First-principles data

compound	space group	case	theory	remark	result
PbSbO2Br	I4mm, tetragonal	(100) surface, 7.9 Å film	PBE	-	mean distance to the nearest neighbour 2.330 Å; distance between the film's outermost nuclei 6.293 Å; shortest distance between two atoms 1.969 Å
ordered Na0.75Li0.25F	Pm-3m, cubic	-	PBE	-	highest zone-centre vibration of the computed cell 336.0 cm⁻¹
ordered W0.5Mo0.5N	Pnnm, orthorhombic	(100) surface, 9.8 Å film	PBEsol	-	work function 4.37 eV
FeCo3	Pmmm	(110) surface, 6.0 Å film	EAM (force field)	-	surface energy 1.82 J/m²
CoCu	C2/m	-	PBEsol	-	lattice constant a 8.180 Å; lattice constant b 2.458 Å; lattice constant c 4.377 Å; density 9.365 g/cm³; mean distance to the nearest neighbour 2.409 Å; β of the conventional cell 99.26 °
HfNF	Pmn21, orthorhombic	-	PBE	-	volume 14.0 Å³ per atom
MgCd4S4Te	I-4m2	(100) surface, 8.6 Å film	PBE	-	surface energy 0.31 J/m²
In2GaAsSb2	P3m1	-	MACE-MPA-0 (machine-learned potential)	-	bulk modulus 46 GPa
Te2GeO6	P21/c	(010) surface, 6.9 Å film	PBEsol	-	surface energy 0.50 J/m²
GaAl5P6	P3m1	neutral Al vacancy (site 5 of 5), 36-atom cell	PBE	doubtful: the moment doesn't fit the electron count, so bands are partly filled on this k-mesh	net spin moment of the cell 0.750 μB; largest spin moment on one atom 0.180 μB
potassium lutetium sulfide	R-3m, rhombohedral	-	r²SCAN	-	energy of formation -2.15 eV per atom
NaAg2SbS4	I-42m, tetragonal	(100) surface, 6.1 Å film	PBE+D3(BJ)	-	ionization potential 5.12 eV